DFT results

mBJ run on AgMg2GaSe2S2 (space group Pmn21) finished: CBM effective mass = 0.28 m₀
PBEsol run on Cl3Cs2I3PbSn (space group #47) finished: CBM effective mass = 0.19 m₀
PBEsol+D3 run on ordered In0.5Ga0.5S (space group #164) finished: CBM effective mass = 0.17 m₀
PBE+D3 run on AuBr (space group P42/ncm), sheet, 1 layer (remark: doubtful) finished: CBM effective mass = 3.66 m₀
LDA run on BiSbSe2Te (space group #160) (remark: doubtful: the gap is so narrow that the bands may be inverted) finished: CBM effective mass = 0.11 m₀
GLLB-SC run on Ge2Mg3N8Si2Zn (space group #1) finished: CBM effective mass = 0.30 m₀
PBEsol run on Ga6N5P (space group #8) finished: CBM effective mass = 0.13 m₀
PBEsol run on Ga4AlSb5 (space group Imm2) (remark: doubtful: the gap is so narrow that the bands may be inverted) finished: CBM effective mass = 0.02 m₀